Calculated properties

Calculations on NbF* on Si-terminated NbSi2(10-12) with rev-vdW-DF2 (remark: this method missed its lab check) yield a formation energy with Nb(s), HF(g) and H2(g) as reference states of -1.82 eV.

Calculations on OH⁻ formation from gaseous ReO2(OH) by electron-induced ion-pair dissociation, leaving ReO2⁺ with CCSD(T)//ωB97X-D3(BJ) (remark: not checked against measurements; some of this molecule's thresholds have a large triples correction; a ground state's spin is unsure) yield a minimum energy thermochemically required for the reaction at 0 K of 12.62 eV.

Calculations on an inhibitor layer of bis(dimethylamino)dimethylsilane (bound by SiMe2(NMe2)2 → SiC6H17N2* + ½ H2) on pristine Ru(0001) (1.57 nm² of surface per supercell) with optB88-vdW//r²SCAN+rVV10 (remark: r2SCAN+rVV10 missed its lab check on layers' densities and losses) yield a reaction energy per molecule for raising the grafting density from 0 to 0.6 nm⁻² of -1.77 eV, a reaction energy per molecule for raising the grafting density from 0.6 to 1.3 nm⁻² of -1.06 eV, a reaction energy per molecule for raising the grafting density from 1.3 to 1.9 nm⁻² of -0.69 eV and a reaction energy per molecule for raising the grafting density from 1.9 to 2.5 nm⁻² of 0.61 eV.

Calculations on polar orthorhombic Hf0.5Zr0.5O2 whose cation sites are 3.12% Y and 3.12% Ga, with 1.56% of the O sites vacant to compensate (stress-free, one SQS (Hf15Zr15YGaO63), homogeneous switching, polar layers become spacers and spacers become polar) with r²SCAN+rVV10 (remark: this method missed its lab check; another path to the same state is lower; real films switch at far lower fields) yield a homogeneous-switching coercive field from the path's steepest slope, forward of 14.8 MV/cm and an intrinsic coercive field from the maximum slope of the switching path, backward of 12.1 MV/cm.

With LAK on r²SCAN geometries, we obtain for an O atom (bonded to 3 In; 3.78 Å from the defect) at interstitial H (charge -1; as H on metal; nearest metals In at 1.8 Å, In at 1.8 Å, Ga at 2.7 Å, Ga at 3.1 Å and In at 3.2 Å) in amorphous InGaZnO4 (remark: such values missed their lab check; a learned potential made the glass; usually not the lowest form at this charge) an oxygen-17 quadrupolar coupling C_Q of 4.70 MHz.

Calculations on Si(OH)3-SiH3 + HF2⁻ + NH4⁺ (aqueous Si–Si cleavage, Si cluster model) (3 more waters included explicitly, 1 mol dm⁻³ etchant with its components already associated, proceeds associatively, not by the lowest path found) with LC-ωPBE-D3(BJ)/SMD//B3LYP-D4 (remark: this method missed its lab check) yield a ΔG‡ at 25 °C (maximum rise in G from the reactants or any prior minimum) of 106.6 kJ/mol.

Calculations on Cl on O's site in amorphous In-Ga-Zn oxide (In:Ga:Zn = 5:1:3) (at an O site originally bonded to In at 2.07 Å, Zn at 2.15 Å, In at 2.23 Å, In at 2.34 Å, Fermi level at the conduction band minimum, against ½Cl2 and ½O2) with HSE (remark: a learned potential made the glass; not checked against measurements; one site in one model; may include the glass's own relaxation) yield a ΔEf (charge +1) of 0.32 eV.

Calculations on the dissociative attachment process e + SbFBr2 → F⁻ + SbBr2 in the gas phase with CCSD(T)//ωB97X-D3(BJ) (remark: not checked against measurements) yield a minimum energy thermochemically required for the reaction at 0 K of 1.25 eV.

With r²SCAN+rVV10, we obtain for the Pt adatom defect in free-standing monolayer h-BN (remark: not checked against measurements) a binding energy of the free neutral atom to the sheet (positive if bound) of 1.71 eV.

Calculations on dissociation of adsorbed cyclo[C(CHCH)CHCHCHCHCH] into cyclo[C(CCH)CHCHCHCHCH]* and H* on Mo(110) with rev-vdW-DF2 yield a length of the breaking C-H bond in the transition state of 1.48 angstrom, a magnitude of the imaginary vibrational wavenumber at the saddle point, slab kept rigid of 821 cm^-1, a net Bader charge on the adsorbate in the activated complex of -1.94 e and a zero-point vibrational energy correction to the forward reaction barrier of -0.14 eV.

With r²SCAN+rVV10, we obtain for tetrakis(tert-butoxo)hafnium adsorbed on a full inhibitor layer of acetic acid (bound by AcOH + OH* → C2H3O2* + H2O; 6.7 per nm²) on a-HfO2 with an OH site density of 6.7 sites/nm² (1.19 nm² of surface per supercell) (remark: not checked against measurements; crowded by its periodic images; one patch of a glass that a learned potential made) a molecular adsorption energy, E(surface + molecule) − E(surface) − E(molecule) of -1.30 eV.

With r²SCAN with HSE06 band edges, we obtain for Ta on Be's site in wurtzite BeO (P63mc) (remark: a charge may not be stable) a minimum stable charge q_min of -4 e.

Calculations on B on Ge's site next to a vacancy of Si in zinc-blende SiGe (F-43m) (an ordered alloy, charge 0, spin 1/2, about Cs symmetry, nucleus: Ge with 4 Si at 2.40 to 2.41 Å, 3.95 Å from the atom with the most spin, mean of 2 alike) with r²SCAN on HSE06 geometries (remark: the isotropic part lacks core polarization) yield a ⁷³Ge Fermi contact hyperfine interaction of -11.9 MHz and a ⁷³Ge anisotropic hf coupling A_aniso (A∥ = A_iso + 2A_aniso) of -2.14 MHz.

With transition-state theory on r²SCAN+rVV10, we obtain for one Kr atom in bridged organosilica glass (SiCOH) with 25% CH2 and 75% O bridges (simulated as Si32C16O48H32) (remark: not checked against measurements; the glass is a bond-switching model; uncertain by an order of magnitude or more; a real film may be far more permeable) a log₁₀[P/(mol m⁻¹ s⁻¹ Pa⁻¹)] for the dilute gas at 200 °C, 5-cell median of -24.0 and a log₁₀[P/(mol m⁻¹ s⁻¹ Pa⁻¹)] for the dilute gas at 400 °C, 5-cell median of -21.1.

With PBE0-D3(BJ)//ωB97X-D3(BJ), we obtain for the CrO⁺ + Br + 2e⁻ channel in electron ionization of gaseous CrOBr (remark: not checked against measurements) a minimum energy thermochemically required for the reaction at 0 K of 11.88 eV.

With HSE, we obtain for oxygen vacancy near the interface of (0001)-oriented Al0.25Ga0.75N with Al2O3 (1.7 Å inside the a-Al2O3 layer, measured from interface 2 with the N-face (000-1) of Al0.25Ga0.75N, site bonded to 3 Al atoms, with the Fermi level at the Al0.25Ga0.75N VBM and the O2 molecule as the chemical-potential reference) (remark: one site in one model; not checked against measurements) a ΔEf, charge state +1 of 4.14 eV.

With ωB97M-V//r²SCAN+rVV10, we obtain for the ligand transfer F* + Si(CH3)4 → CH3* + SiF(CH3)3, which hands CH3 to a top Al atom (originally bonded to 2 O and 2 F) on amorphous Al2O3 with 7.2 F per nm² (1.11 nm² cell) (remark: not checked against measurements; one patch of a glass that a learned potential made; the surface is metastable, as it has a lower form) a binding energy of the reactant on the surface before reaction (negative if bound) of -0.55 eV, a ΔE from separated reactants to adsorbed products, prior to desorption of -0.14 eV and a reaction energy from the separated reactants to the separated products, in the surface's lowest form found of 0.17 eV.

With r²SCAN ΔSCF on r²SCAN+rVV10 geometries, we obtain for a C atom (in C8H10O2Ru; bonded to O and Ru, and to 3 Ta of the surface; one of 2 alike) of the adsorbed product of the step Ru(dmbd)(CO)3 → Ru(dmbd)(CO)2* + CO* (dmbd = 2,3-dimethylbutadiene) on bare Ta(110) surface (adsorbed at a surface density of 0.81 × 10¹⁴ per cm²) (remark: not checked against measurements; the product may have lower forms) a C 1s core-level shift (CLS), vacuum-referenced by adding the adsorbate-free surface's work function, from the C with bonded neighbors O and Ru in gaseous Ru(dmbd)(CO)3 of -3.77 eV, an initial-state part of the C 1s shift (relative to C bonded to O and Ru in gaseous Ru(dmbd)(CO)3, after adding the adsorbate-free surface's work function) of -0.22 eV and a final-state (screening) part of the C 1s shift (relative to C bonded to O and Ru in gaseous Ru(dmbd)(CO)3, after adding the adsorbate-free surface's work function) of -3.55 eV.

Calculations on the reaction SiMe3(NMe2) → C5H14NSi* + H* (by C-H scission, on the surface's metal atoms; SiMe3(NMe2) = (dimethylamino)trimethylsilane) on Cu(100), with half a layer of Cl in fourfold hollows (c(2×2)) (1.01 nm² cell) with RPBE//r²SCAN+rVV10 (remark: r2SCAN+rVV10 missed its lab check on barriers) yield an activation barrier from the adsorbed state of 2.10 eV and an apparent activation energy relative to the separated reactants of 2.44 eV.

Calculations on V_O with 2 added H near the a-HfO2/a-In2O3 interface (a-In2O3 side of interface 1, d = 6.5 Å) with HSE (remark: one site in one model; one charge is only metastable; the passivant doesn't stay bonded at the defect; a nearby site is lower; a lower state of another sort isn't counted; includes a wider rearrangement of the stack; an unsure charge correction; this method missed its lab check) yield an ε(+4/+2) − E_VBM, a-In2O3 of 3.15 eV.

Calculations on substitutional Al on the Si site in alpha-MoSi2 (I4/mmm) with RPBE (remark: not checked against measurements) yield a lowest eigenvalue of the elastic dipole tensor (positive for lattice expansion) of 0.7 eV, a median of the three elastic dipole tensor eigenvalues (positive when the crystal tends to expand) of 0.7 eV and a largest eigenvalue of the defect force-dipole tensor (positive when the defect expands the lattice) of 7.2 eV.

Calculations on the third transition state in the aqueous cleavage of the Si-O bond of Si(OH)3-OB(OH)3⁻ (a cluster model of borosilicate glass) by water (3 further explicit waters, in pure water, associative path; at this point: Si-O breaks) with ωB97M-V/SMD//B3LYP-D4 yield a Si-O WBO (bond to leaving group) of 0.25, a charge of the central Si in Knizia's intrinsic atomic orbital scheme of 1.89 e and an intrinsic atomic orbital (IAO) charge of the departing oxygen of -0.76 e.

Calculations on AlCl3 adsorbed on a full inhibitor layer of (dimethylamino)trimethylsilane (bound by SiMe3(NMe2) + H* → SiC3H9* + C2H7N; 0.7 per nm²) on methylated amorphous SiO2 (a model of SiOCH), with 2.8 Si-CH3 and 1.4 OH per nm² (1.45 nm² cell) with rev-vdW-DF2//r²SCAN+rVV10 (remark: not checked against measurements; one patch of a glass that a learned potential made; the slab may have a lower form) yield a molecular adsorption energy, E(surface + molecule) − E(surface) − E(molecule) of -1.04 eV.

With HSE06 on r²SCAN geometries, we obtain for an O atom (bonded to 1 In, 1 Ga and 1 Zn; 3.91 Å from the defect) at an O vacancy holding one H (charge +1; as H on metal; the missing O was bonded to 3 In; nearest metals In at 2.1 Å, In at 2.1 Å, In at 2.1 Å, Ga at 3.5 Å and In at 3.8 Å) in amorphous In-Ga-Zn oxide (In:Ga:Zn = 3:1:1) (remark: such values missed their lab check; a learned potential made the glass) an oxygen-17 quadrupolar coupling C_Q of 4.19 MHz.